At the PBE+D3(BJ) level, ordered W₀.₅Mo₀.₅S₂ [P-6m2] ((0001) biaxial strain, ε = +2%) shows a lowest zone-center optical phonon frequency (negative if imaginary) of 32.14 cm-1, a relative permittivity ε_r (electronic contribution, averaged over directions) of 12.47 and a directionally averaged long-wavelength refractive index of 3.532.

At the GGA-PBEsol level, InAlO3 [R3c] (+1% biaxial strain in the (11-20) plane, other dimensions held) shows a conduction-band effective mass of 0.28 m_0.

According to GGA-PBE, a sheet of NbWTe4 (+1.5% uniaxial strain in its plane, at right angles to a shortest lattice vector) has a workfunction of 4.9 eV.

According to PET-OMat-S (machine-learned potential), sodium iron arsenide (NaFeAs) [P4/nmm] ((001) biaxial strain, ε = -3%) has an E_strained − E_unstrained of 7.160 meV per atom and an average in-plane normal stress (+ tensile, − compressive) of -1.826 GPa.